Calculated properties

HSE06 + one-dimensional multiphonon theory predicts that a carbon–titanium defect pair (CSi–TiSi) in β-Si<sub>3</sub>N<sub>4</sub> (P6<sub>3</sub>/m, hexagonal) (net spin 0 μB at charge -2 and 1 μB at charge -3, in a metastable form at charge -2) (remark: it has rearranged away from the named sites; the repulsion is overstated; such values missed their lab check badly, and real capture can be far faster) has an electron capture cross-section σ<sub>n</sub> at 300 K via direct multiphonon emission, defect charge q = -2 before capture of 3.2e-22 cm², an electron capture cross-section σ<sub>n</sub> at 150 K via direct multiphonon emission, defect charge q = -2 before capture of 8.6e-24 cm², an electron capture cross-section σ<sub>n</sub> at 450 K via direct multiphonon emission, defect charge q = -2 before capture of 2e-21 cm², a direct multiphonon rate coefficient for electron capture at T = 300 K into the defect with initial charge q = -2 of 4.4e-15 cm³/s and an apparent activation energy for thermally activated electron capture, from σ<sub>n</sub>(T) near 300 K, capture at charge -2 of 0.12 eV. HSE06 on r²SCAN+rVV10 geometries gives rock salt GaN with Zn on 37.5% of the cation sites and W on 12.5% of the cation sites (stress-free, one quasi-random Ga24Zn18W6N48 cell) (remark: this method missed its lab check) a calculated E<sub>g</sub> (counting any defect levels) of 2.3 eV. ωB97M-V/SMD//B3LYP-D4 predicts that the oxidation of the Ge–Si bond in GeH<sub>2</sub>(SiH<sub>3</sub>)-SiH<sub>3</sub> (a cluster model of SiGe) by aqueous H<sub>2</sub>O<sub>2</sub> in the presence of H<sub>3</sub>O⁺ (3 further explicit waters, etchant at 1 mol/L, its parts already together, one-step oxidation) (remark: this method missed its lab check; ωB97M-V's barriers for Ge and SiGe are far above those from measured etch rates) has a gas-phase electronic contribution to the activation free energy at 25 °C of 113.2 kJ mol⁻¹, a continuum solvation contribution to the Gibbs energy of activation at 25 °C of -35.3 kJ mol⁻¹, a ZPE part of the Gibbs barrier (25 °C) of 1.1 kJ mol⁻¹, a thermal enthalpy part of the Gibbs energy barrier at 25 °C of -0.6 kJ mol⁻¹ and a −TΔS‡ at 25 °C of 52.1 kJ mol⁻¹. optB86b-vdW on r²SCAN geometries predicts that substitutional iron (FeAl) in Al (Fm-3m, cubic) (remark: not checked against measurements) has an E<sub>sol</sub>(Fe) vs. bulk Fe of -0.25 eV. r²SCAN on HSE06 geometries gives a nitrogen–silicon defect pair (NP–SiGa) in gallium phosphide GaP (charge 0, spin 1/2, about Cs symmetry, nucleus: Ga with 1 N at 2.14 Å and 3 P at 2.39 to 2.40 Å, 3.32 Å from the atom with the most spin, mean of 2 alike) (remark: probably depends on the cell's size) a net spin within the atom's Voronoi cell of 0.076 electrons. r²SCAN+rVV10 predicts that (001)-oriented polar orthorhombic Hf<sub>0.5</sub>Zr<sub>0.5</sub>O<sub>2</sub> (space group Pca2_1) between short-circuited titanium-terminated TiN(111) electrodes (8 cation planes thick, ordered alloy, rock-salt TiN strained to fit the film, single domain, polarization counted from cubic fluorite, with Ga in place of all the outermost cations and 1/2 O removed for each outermost cation at its top interface, polarized away from the top interface) (remark: not checked against measurements; an interface reacted; the film became distorted at an interface) has an out-of-plane zero-field polarization of the structure at the film center, relative to cubic fluorite of 36.0 μC/cm², a dielectric displacement at the film centre of 31.3 μC/cm² and a relative change in out-of-plane lattice spacing from bulk to film center at the same in-plane lattice of 0.5 %. ωB97M-V/C-PCM//B3LYP-D4 predicts that the aqueous cleavage of the Si-N bond of Si(SiH3)3-NHSiH3 (a cluster model of silicon-rich nitride) by F⁻ (3 further explicit waters, etchant at 1 mol/L, associative path) (remark: this method missed its lab check; the change with temperature is unreliable; the vibrations don't confirm a saddle; ωB97M-V's Si-N barriers are far below those from measured etch rates) has a decadic logarithm of the Eyring–Polanyi rate per bond in s⁻¹ at 80 °C with etchant at 1 mol dm⁻³ of -0.5. finite-field PBEsol gives those unreacted O-H bonds that were held in place (3 per cell) around the step O-HfCl3* + HCOOH → O-HfCl2(O2CH)* + HCl (earlier: HfCl4 binds at O-H and loses Cl as HCl) on Q³ α-cristobalite SiO<sub>2</sub>(101) surface (4.9 SiOH nm⁻²) (1.6 nm² cell) (remark: not checked against measurements; another conformer than in r2SCAN+rVV10; the product may have lower forms; each bond is taken as a local mode) an integrated molar absorption coefficient summed over their IR stretching bands (after the step, field normal to the surface) of 29 km/mol. HSE06 on r²SCAN+rVV10 geometries predicts that HfO<sub>2</sub> in the tetragonal P42/nmc phase with 6.25% aluminum and 6.25% niobium substitution on the cation sublattice (clamped to the polar phase's (001) plane at 0% biaxial strain, in its own lowest orientation, one quasi-random Hf28Al2Nb2O64 cell) (remark: not checked against measurements; the tetragonal cell is distorted, and is tetragonal only on average) has a highest occupied electronic level measured from that of the polar Pca2_1 film, with energies lined up at the anions of -0.17 eV and a conduction band edge relative to that of the polar Pca21 film, with levels aligned at the anions of -0.11 eV. r²SCAN+rVV10 predicts that a cluster of 3 Pd atoms on the clean rutile TiO<sub>2</sub>(110) surface (lowest heaped or upright form) (remark: depends on the slab's thickness) has a shortest Pd-Pd bond length in the cluster of 2.46 angstrom, a shortest distance to a surface O atom of 2.21 angstrom, a q<sub>B</sub>(cluster) of 0.35 e, a total Hirshfeld spin moment of the cluster of 0.0 μ_B and a metal–support adhesion energy of the whole cluster, with the free cluster held in its adsorbed shape (positive if bound) of 3.19 eV. r²SCAN ΔSCF on r²SCAN+rVV10 geometries gives an O atom (bonded to C) of intact adsorbed CO2 on amorphous HfO2 with 6.7 F per nm² (coverage 0.84 per nm²) (remark: not checked against measurements; one small patch, and a learned potential made the glass; the surface is metastable, as it has a lower form; a bond of the surface opens; less sure, as electrons probably drifted into a level that the hole pulls down) an O 1s core-electron binding energy shift (ΔCEBE) relative to O bound to C in an isolated CO<sub>2</sub> molecule of -0.16 eV and an electronic relaxation part of the oxygen 1s XPS shift, referenced to O attached to C in CO<sub>2</sub> vapour of -1.40 eV. rev-vdW-DF2//r²SCAN+rVV10 predicts that the reaction Mg(CH3COO)2* → Mg vacancy + Mg(CH3COO)2(g) at a top Mg atom (originally bonded to 5 Cl) on MgCl<sub>2</sub>(10-14) (1.56 nm² cell) (remark: not checked against measurements) has an etch product desorption energy of 2.90 eV. PBEsol on HSE06 geometries gives a substitutional copper impurity at the yttrium site (CuY) in cubic Y<sub>2</sub>O<sub>3</sub> (charge +1, spin 1/2, on the Y site with 6 O at a mean 2.28 Å, about C1 symmetry, nucleus: Y with 6 O at 2.20 to 2.29 Å, 2.27 Å from the atom with the most spin) a net spin within the atom's Voronoi cell of -0.010 electrons. RPBE at r²SCAN's lattice gives an aluminum–magnesium defect pair (AlZn–MgZn) in zinc oxide ZnO (charge +1, Cs symmetry, local vibrational mode: the 2nd highest of 9) (remark: its lab check passed, but had no case like this) a harmonic vibrational frequency of 696 cm⁻¹. LAK on r²SCAN geometries predicts that an O atom (bonded to 1 In, 2 Ga and 1 Zn; 2.58 Å from the defect) at an O vacancy (charge 0; the missing O was bonded to 2 In, 1 Ga and 1 Zn; nearest metals In at 1.9 Å, Ga at 2.2 Å, Zn at 2.4 Å, In at 2.8 Å and Ga at 3.5 Å) in a-In–Ga–Zn–O with cation ratio In:Ga:Zn = 2:3:1 (remark: such values missed their lab check; a learned potential made the glass) has a nuclear quadrupole coupling constant C_Q of ¹⁷O of -1.71 MHz. HSE06 ΔSCF predicts that an O atom (bonded to 2 Si at 1.62 Å with an angle of 148°; 3.3 Å from the defect's centre; 2.5 Å into the amorphous SiO2 from the Si0.75Ge0.25/SiO2 interface at the channel's upper face) at a Si dangling bond (backed by one Ge, one O and one Si) with added NH2 (charge 0; 0.3 Å into the amorphous SiO2 from the Si0.75Ge0.25/SiO2 interface at the channel's upper face) in a stack of HfO2/SiO2 on Si0.75Ge0.25(001) strained to Si (remark: atoms' shifts narrowly missed their lab check; one small model of the interface; the alloy is an ordered stand-in) has an O 1s CLS vs. the average BE in the interior of the defect-free a-SiO<sub>2</sub> layer atop the channel of 0.10 eV.